Computed values

Within DFT-r2SCAN, the (103) surface of Ni7Ca2P4 [Pmn2_1] (spin-unpolarized) is found to have a γ_surf of 1.3 J m⁻².
The (11-20) surface of Cu2PtSc3 [P-3m1] was studied in DFT-r2SCAN, where its γ_surf equals 1.4 J m⁻².
The (100) surface of CuCdVO4 [Cmcm] was studied in r²SCAN+U, where its γ_surf equals 0.7 J m⁻².
Within DFT-r2SCAN, the (110) surface of W3Ti [Immm] is found to have a γ_surf of 3.4 J m⁻².